Computed values

At the DFT (r2SCAN) level, La substituting for V in zircon-type ScVO4 (I41/amd) (12.5% La) shows a total magnetic moment per cell of 0.000 μB and a highest spin magnetic moment among all atomic sites of 0.000 μB.
At the HLE16 level, P substituting for Te (PTe) in Cd8S5SeTe2 (Pmm2) (on 1 of 4 sublattice sites) (remark: doubtful) shows a total magnetic moment per cell of 0.334 μB and a highest spin magnetic moment among all atomic sites of 0.230 μB.